With DFT (r2SCAN), we obtain for Ca<sub>3</sub>Cu<sub>4</sub>Al<sub>4</sub> [I-43m, no. 217] a Cu quadrupolar coupling constant C<sub>Q</sub> (absolute value) of 13.2 MHz, a highest-frequency Cu NQR line of 6.61 MHz, an Al-site V<sub>zz</sub> of -0.28 ×10²¹ V/m², an EFG asymmetry (Al) of 0.00, an Al quadrupolar coupling constant C<sub>Q</sub> (absolute value) of 0.979 MHz and a highest-frequency Al NQR line of 0.294 MHz.
With DFT (r2SCAN), we obtain for Zn<sub>2</sub>Si<sub>2</sub>AsP<sub>3</sub> [C2, no. 5] an energy offset between the first and second valence bands of 0.07 eV.